Simulation summary

Task: estimate the PBEsol on r²SCAN+rVV10 geometries result for a freestanding (100)-oriented nonpolar Pbcn HfO2 thin film with a thickness of 6 cation layers (indexed on a 4.9 × 5.7 × 5.2 Å cell, at +1.5% biaxial strain, bare) (remark: not checked against measurements).
Answer: surface energy (mean of both faces, relative to the equally strained crystal) 1.79 J/m2, energy relative to the bulk monoclinic (P21/c) phase without strain 712.6 meV per cation, energy of the equally strained crystal that it was cut from relative to the bulk monoclinic (P21/c) phase without strain 141.7 meV per cation and magnitude of the difference between its faces' vacuum levels 0.00 eV

Q: What does LDA on r²SCAN+rVV10 geometries give for a free-standing (010) film of 6 cation layers cut from monoclinic (P21/c) Hf0.5Zr0.5O2 (Hf and Zr in alternate planes, with 1 × (3 O replaced by 2 N) on each face per 27 Å² cell) (remark: not checked against measurements)?
A: The surface energy (mean of both faces, relative to the crystal and free NH3 and H2O at 0 K) is 5.12 J/m2, the energy relative to the bulk monoclinic (P21/c) phase and free NH3 and H2O at 0 K is 1414.5 meV per cation, the energy change from the bare film (per 3 O replaced by 2 N, taking up NH3 and giving off H2O, negative if favorable) is 5.756 eV and the magnitude of the difference between its faces' vacuum levels is 1.90 eV.

Task: estimate the r²SCAN on r²SCAN+rVV10 geometries result for a free-standing (-111) film of 6 cation layers cut from monoclinic (P21/c) ZrO2 (bare) (remark: not checked against measurements).
Answer: surface energy (mean of both faces) 1.14 J/m2, energy relative to the bulk monoclinic (P21/c) phase 262.8 meV per cation and magnitude of the difference between its faces' vacuum levels 0.00 eV

Task: estimate the one-shot HSE06 on r²SCAN+rVV10 orbitals and geometries result for a freestanding anatase (I41/amd) TiO2 (100) slab with 8 cation layers (in-plane lattice relaxed, with areas as cut, bare) (remark: not checked against measurements).
Answer: surface energy (mean of both faces) 0.67 J/m2

Q: What does RPBE//rev-vdW-DF2 give for the (101) surface plane of Rh2Si in Pnma, No. 62 (outer planes as cut: Rh/Rh/Rh/Si at depths of 0.0/0.2/0.4/0.7 Å, number 1 by rising energy of 2 such terminations, which differ deeper down, axes: 5.5 × 3.9 × 7.4 Å) (remark: not checked against measurements)?
A: The surface energy (at mid-range chemical potentials) is 2.11 J/m2.

Task: estimate the r²SCAN+rVV10 result for a freestanding Al2O3 thin film with (100) surfaces and 6 cation layers derived from the bulk θ structure (C2/m) (indexed on a 11.8 × 2.9 × 5.6 Å cell, at +2% biaxial strain, bare) (remark: not checked against measurements).
Answer: surface energy (mean of both faces, relative to the equally strained crystal) 1.08 J/m2, energy relative to the bulk α (corundum, R-3c) phase without strain 286.7 meV per cation, energy of the equally strained crystal that it was cut from relative to the bulk α (corundum, R-3c) phase without strain 95.8 meV per cation and magnitude of the difference between its faces' vacuum levels 0.00 eV